First-principles data

Compound & Symmetry & System & Functional & Remark & Result \\
\hline
MoSeTe & P2$_{1}$/m, #11 & 2D slab, 2-layer stack & PBE+D3(BJ) & - & E$_{vac}$ − E$_{F}$ 4.68 eV \\
alpha-cristobalite SiO2 & P41212 & neutral O vacancy, 24-atom cell, O-rich & GGA-PBEsol & doubtful & E$_{form}$ 5.21 eV \\